Simulation summary

Compound & Space group & Functional & a-axis length [angstrom] & Lattice constant c [angstrom] & Calculated density [g/cm³] & Average nearest-neighbour interatomic distance [angstrom] & Average distance between Pt and its 8 nearest neighbours [angstrom] \\
\hline
intermetallic PtPd$_2$Bi$_3$ & R$\bar{3}$c, no. 167 & PBEsol & 7.447 & 16.70 & 12.86 & 2.810 & 2.833 \\